Task: estimate the HSE06 + spin-orbit coupling result for the calcium silver silicide Ca2AgSi3 (Fmmm).
Answer: intrinsic a-axis conductivity per unit relaxation time (σa/τ) at T = 300 K 130 ×10¹⁸ per Ω m s, intrinsic a-axis conductivity per unit relaxation time (σa/τ) at T = 600 K 130 ×10¹⁸ per Ω m s, intrinsic a-axis conductivity per unit relaxation time (σa/τ) at T = 900 K 130 ×10¹⁸ per Ω m s, intrinsic b-axis conductivity per unit relaxation time (σb/τ) at T = 300 K 64 ×10¹⁸ per Ω m s, intrinsic b-axis conductivity per unit relaxation time (σb/τ) at T = 600 K 64 ×10¹⁸ per Ω m s and intrinsic b-axis conductivity per unit relaxation time (σb/τ) at T = 900 K 64 ×10¹⁸ per Ω m s

Q: What does r2SCAN + spin-orbit coupling give for SeS (P1)?
A: The intrinsic conductivity normalised by the scattering time τ along the axis of highest σ at 900 K is 0.0013 ×10¹⁸ per Ω m s, the σ2/τ (undoped, 900 K) is 0.00074 ×10¹⁸ per Ω m s and the σ3/τ (undoped, 900 K) is 0.00047 ×10¹⁸ per Ω m s.

Task: estimate the HSE06 + spin-orbit coupling result for Ca3Ga5 (Cmcm).
Answer: intrinsic electrical conductivity in the c direction divided by the relaxation time at 300 K 130 ×10¹⁸ per Ω m s, intrinsic electrical conductivity in the c direction divided by the relaxation time at 600 K 130 ×10¹⁸ per Ω m s and intrinsic electrical conductivity in the c direction divided by the relaxation time at 900 K 130 ×10¹⁸ per Ω m s

Q: What does r2SCAN + spin-orbit coupling give for SrLa4ON4 (I4/m) (remark: The undoped crystal's own electrons and holes change the coefficient by 10 μV/K or more up to 10¹⁸ per cm³ at 600 K and up to 10¹⁹ at 900 K, and the second set's often at heavier doping and lower temperature too. Those values, of which some even have their sign reversed, hang on the gap, and on giving electrons and holes the same relaxation time. r2SCAN usually makes a gap too narrow. HSE06 gives these bands a gap of 1.31 eV)?
A: The intrinsic σ/τ at 600 K is 0.0096 ×10¹⁸ per Ω m s and the intrinsic σ/τ at 900 K is 0.20 ×10¹⁸ per Ω m s.

Task: estimate the r2SCAN + spin-orbit coupling result for the mercury cadmium telluride HgCdTe2 (Cm) (remark: The undoped crystal's own electrons and holes change the coefficient by 10 μV/K or more up to 10¹⁸ per cm³ at 300 K, up to 10¹⁹ at 600 K and up to 10²⁰ at 900 K, and the second set's often at heavier doping and lower temperature too. Those values, of which some even have their sign reversed, hang on the gap, and on giving electrons and holes the same relaxation time. r2SCAN usually makes a gap too narrow. HSE06 gives these bands a gap of 0.45 eV).
Answer: intrinsic σ/τ at 300 K 0.093 ×10¹⁸ per Ω m s, intrinsic σ/τ at 600 K 0.57 ×10¹⁸ per Ω m s and intrinsic σ/τ at 900 K 1.3 ×10¹⁸ per Ω m s

Task: estimate the r2SCAN + spin-orbit coupling result for the strontium gallium telluride SrGa2Te4 (Cccm) (remark: The undoped crystal's own electrons and holes change the coefficient by 10 μV/K or more up to 10¹⁸ per cm³ at 600 K and up to 10¹⁹ at 900 K, and the second set's often at heavier doping and lower temperature too. Those values, of which some even have their sign reversed, hang on the gap, and on giving electrons and holes the same relaxation time. r2SCAN usually makes a gap too narrow. HSE06 gives these bands a gap of 0.85 eV).
Answer: intrinsic σ/τ at 300 K 5.5e-05 ×10¹⁸ per Ω m s, intrinsic σ/τ at 600 K 0.026 ×10¹⁸ per Ω m s and intrinsic σ/τ at 900 K 0.26 ×10¹⁸ per Ω m s

Q: What does HSE06 + spin-orbit coupling give for the titanium selenide TiSe3 (P21/m)?
A: The σ3/τ (undoped, 300 K) is 7.8e-05 ×10¹⁸ per Ω m s, the σ3/τ (undoped, 600 K) is 0.012 ×10¹⁸ per Ω m s and the σ3/τ (undoped, 900 K) is 0.075 ×10¹⁸ per Ω m s.

Q: What does r2SCAN + spin-orbit coupling give for Cu2Ga2Te3S (C2) (remark: The undoped crystal's own electrons and holes change the coefficient by 10 μV/K or more up to 10¹⁸ per cm³ at 900 K, and the second set's often at heavier doping and lower temperature too. Those values hang on the gap, and on giving electrons and holes the same relaxation time. r2SCAN usually makes a gap too narrow. HSE06 gives these bands a gap of 1.36 eV)?
A: The intrinsic σ/τ at 600 K is 0.0023 ×10¹⁸ per Ω m s and the intrinsic σ/τ at 900 K is 0.053 ×10¹⁸ per Ω m s.

Task: estimate the r2SCAN + spin-orbit coupling result for the strontium silver tin sulfide SrAg2SnS4 (I222) (remark: The undoped crystal's own electrons and holes change the coefficient by 10 μV/K or more up to 10¹⁸ per cm³ at 600 K and up to 10¹⁹ at 900 K, and the second set's often at heavier doping and lower temperature too. Those values hang on the gap, and on giving electrons and holes the same relaxation time. r2SCAN usually makes a gap too narrow. HSE06 gives these bands a gap of 1.11 eV).
Answer: intrinsic electrical conductivity in the c direction divided by the relaxation time at 300 K 9.3e-06 ×10¹⁸ per Ω m s, intrinsic electrical conductivity in the c direction divided by the relaxation time at 600 K 0.0063 ×10¹⁸ per Ω m s and intrinsic electrical conductivity in the c direction divided by the relaxation time at 900 K 0.070 ×10¹⁸ per Ω m s

Task: estimate the r2SCAN + spin-orbit coupling result for K4ZnP2 (R-3m) (remark: The undoped crystal's own electrons and holes change the coefficient by 10 μV/K or more up to 10¹⁸ per cm³ at 900 K, and the second set's often at heavier doping and lower temperature too. Those values hang on the gap, and on giving electrons and holes the same relaxation time. r2SCAN usually makes a gap too narrow. HSE06 gives these bands a gap of 1.69 eV).
Answer: intrinsic a-axis conductivity per unit relaxation time (σa/τ) at T = 900 K 0.0031 ×10¹⁸ per Ω m s and intrinsic electrical conductivity in the c direction divided by the relaxation time at 900 K 0.0036 ×10¹⁸ per Ω m s

Q: What does HSE06 + spin-orbit coupling give for BiRe2O6 (C2/c)?
A: The intrinsic conductivity normalised by the scattering time τ along the axis of highest σ at 300 K is 140 ×10¹⁸ per Ω m s, the intrinsic conductivity normalised by the scattering time τ along the axis of highest σ at 600 K is 130 ×10¹⁸ per Ω m s, the intrinsic conductivity normalised by the scattering time τ along the axis of highest σ at 900 K is 130 ×10¹⁸ per Ω m s, the σ2/τ (undoped, 300 K) is 130 ×10¹⁸ per Ω m s, the σ2/τ (undoped, 600 K) is 130 ×10¹⁸ per Ω m s and the σ2/τ (undoped, 900 K) is 120 ×10¹⁸ per Ω m s.

Q: What does r2SCAN + spin-orbit coupling give for hexagonal CuS (remark: The undoped crystal's own electrons and holes change the coefficient by 10 μV/K or more up to 10²¹ per cm³ at 300 K, up to 10²¹ at 600 K and up to 10²¹ at 900 K, and the second set's often at heavier doping and lower temperature too. Those values hang on the overlap, and on giving electrons and holes the same relaxation time. r2SCAN can close a real gap. HSE06 gives these bands no gap)?
A: The intrinsic a-axis conductivity per unit relaxation time (σa/τ) at T = 300 K is 330 ×10¹⁸ per Ω m s, the intrinsic a-axis conductivity per unit relaxation time (σa/τ) at T = 600 K is 330 ×10¹⁸ per Ω m s, the intrinsic a-axis conductivity per unit relaxation time (σa/τ) at T = 900 K is 330 ×10¹⁸ per Ω m s, the intrinsic electrical conductivity in the c direction divided by the relaxation time at 300 K is 40 ×10¹⁸ per Ω m s, the intrinsic electrical conductivity in the c direction divided by the relaxation time at 600 K is 40 ×10¹⁸ per Ω m s and the intrinsic electrical conductivity in the c direction divided by the relaxation time at 900 K is 41 ×10¹⁸ per Ω m s.